Calculated properties

compound, symmetry, functional, remark, heat of formation [eV/atom]
Tl₃GaAlSb₅, Imm2, PET-MAD-S 1.6 (machine-learned potential), -, 0.0
ZnAl₂SnN₄, Pm, LDA, -, -1.0
GeSe3, P21/m, r2SCAN+rVV10, -, -0.1
Hf₄ZrFe₅, P4/mmm, LDA, -, -0.4
Ti₂IrCo, R-3m, MACE-MPA-0 (machine-learned potential), -, -0.7
Ru₂B₃, P6₃/mmc, TPSS, doubtful: it includes the strain energy of another functional's geometry, -0.3
MnGa₂S₂Se₂, P1, PET-OMat-S (machine-learned potential), -, -0.6
In₂Ga₄Te₅Se, Cm, r2SCAN+D3(BJ), -, -0.5
RuGe₄, P3₁21, PBEsol, -, -0.1
Nb₄MnCrB₄, P4/m, r2SCAN+rVV10, -, -0.7
Mg₈SSe₇, P3m1, vdW-DF, doubtful: it includes the strain energy of another functional's geometry, -1.4
Ru₃Rh₄Co, Amm2, r2SCAN, -, 0.1